With r²SCAN, we obtain for the neutral point defect Nᵢ in PtAg₇ (space group Fm-3m) (32-atom host supercell) a greatest distance moved by any host atom of 0.168 Å.
With r²SCAN, we obtain for a neutral S interstitial in Mo3S3I (space group R-3) (28-atom cell) a greatest distance moved by any host atom of 0.781 Å.
With r²SCAN, we obtain for the neutral point defect Cuᵢ in TiV₂MoO₁₀ (space group P4) (28-atom host supercell) a greatest distance moved by any host atom of 0.226 Å.
Calculations on the neutral point defect Ga_Pt (next to 2 Ga) in Sr₄Pt₃Ga (space group Pmm2) (32-atom host supercell) with r²SCAN yield a greatest distance moved by any host atom of 0.074 Å.
With r²SCAN, we obtain for a neutral La vacancy (next to 1 Ir) in La5IrGa2 (space group Pbam) (32-atom cell) a greatest distance moved by any host atom of 0.696 Å.
Calculations on the neutral point defect Oᵢ in YSc₇ (space group Fm-3m) (32-atom host supercell) with r²SCAN yield a greatest distance moved by any host atom of 0.107 Å.
With GGA-PBEsol, we obtain for the neutral point defect Oᵢ in Sc₂InHf₂N₅ (space group C2/m) (30-atom host supercell) a greatest distance moved by any host atom of 0.411 Å.
Calculations on a neutral Xe interstitial in Yb4Bi3 (space group I-43d) (28-atom cell) with GGA-PBEsol yield a greatest distance moved by any host atom of 1.494 Å.
With r²SCAN, we obtain for the neutral point defect Liᵢ in B₅PAs₃Sb (space group R3m) (40-atom host supercell) a greatest distance moved by any host atom of 0.066 Å.
With r²SCAN, we obtain for the neutral point defect Seᵢ in Y₈As₃Te₄Se (space group R-3m) (32-atom host supercell) a greatest distance moved by any host atom of 0.490 Å.
Calculations on the neutral point defect V_O (site 1 of 4) in LuScTa₂O₈ (space group C2) (24-atom host supercell) with r²SCAN yield a greatest distance moved by any host atom of 0.143 Å.
With r²SCAN, we obtain for the neutral point defect Siᵢ in La₂CuSi (space group R3m) (32-atom host supercell) a greatest distance moved by any host atom of 0.698 Å.
Calculations on the neutral point defect V_O in K₂LaRuO₆ (space group Fm-3m) (30-atom host supercell) with r²SCAN yield a greatest distance moved by any host atom of 0.582 Å.
With r²SCAN, we obtain for a neutral Li interstitial in Y3AlO6 (space group R-3) (40-atom cell) a greatest distance moved by any host atom of 0.172 Å.
Calculations on the neutral point defect Cuᵢ in CuSbSnS₄ (space group Imma) (28-atom host supercell) with r²SCAN yield a greatest distance moved by any host atom of 1.585 Å.
With r²SCAN, we obtain for the neutral point defect V_O (5-fold site) in Ba₂CuWO₆ (space group I4/mmm) (30-atom host supercell) a greatest distance moved by any host atom of 0.292 Å.